Task: estimate the r²SCAN+rVV10 result for the band of the O-H stretch of hydrogen-bonded OH bonded to Si (the higher in wavenumber of 2 such; one mode per cell) at the reacting site before the step Ge-O-H* + HfCl4 → Ge-O-HfCl3* + HCl (earlier: GeCl4 binds at O-H and loses Cl as HCl, then H2O replaces the grafted group's Cl with OH, releasing HCl (three times)) on hydroxylated (101) face of α-cristobalite SiO2 with 4.9 OH nm⁻² present as single silanols (1.6 nm² cell) (remark: not checked against measurements).
Answer: infrared intensity (per cell, field normal to the surface) 160 km/mol